RhCl(PF3)2* → RhCl(PF3)* + PF3* on Al/Rh-terminated RhAl(110) | harmonic transition-state theory on rev-vdW-DF2 (remark: this method missed its lab check on barriers; it probably has a faster way to split; only an estimate, as no saddle converged) | log₁₀ of the forward rate constant kf (s⁻¹) at 200 °C: 7.1 | log₁₀ of the forward rate constant kf (s⁻¹) at 300 °C: 8.2 | log₁₀ of the forward rate constant kf (s⁻¹) at 400 °C: 9.1 | 300 °C reverse rate constant per site at unit coverages, log10(k/s⁻¹): -0.1 | log10 of the probability of reaction per surface impingement from the gas at 300 °C: 0.0
gas-phase insertion Ni(tmeda)Cl2 + SiH2 → Ni(SiH2Cl)(tmeda)Cl, tmeda: tetramethylethylenediamine | ωB97X-D3(BJ) | length of the reacting Ni–Cl bond in the first reactant: 2.21 Å | Ni–Cl Mayer bond order in the first reactant (reacting bond): 0.83 | first reactant's Hirshfeld charge on nickel: 0.28 e
pyridine adsorbed on fluorinated α-Al2O3(0001), with 15.3 bridging F per nm², coverage 0.73 per nm², intact | r²SCAN+rVV10 | deformation energy of the surface: 0.01 eV | adsorbate distortion energy: 0.00 eV | interaction energy of the deformed adsorbate and surface: -0.40 eV | nonlocal correlation contribution to the adsorption energy (dispersion): -0.28 eV
the gas-phase dissociation Ge(allyl)Cl3 → GeCl3 + allyl | ωB97M-V//ωB97X-D3(BJ) (remark: not checked against measurements) | dissociation energy at 0 K: 2.66 eV